TiN(111) slab capped by a complete layer of NH in place of the next N plane, surface Ti atom (bonded to 3 N, and to 2 F of the adsorbate; 1.0 Å above the adsorbate-free surface's top heavy atom) beside reacted ClF3 (split into ClF2 (on Ti) and F (on Ti)), coverage 1.08 per nm²
functional: r2SCAN+rVV10
remark: an idealized termination; other products may be lower
length of the shortest titanium–nitrogen bond: 1.91 Å
length of the longest titanium–nitrogen bond: 2.03 Å
d_min(Ti_surf–F_ads): 1.81 Å
max. Ti-F bond length (substrate-adsorbate): 1.98 Å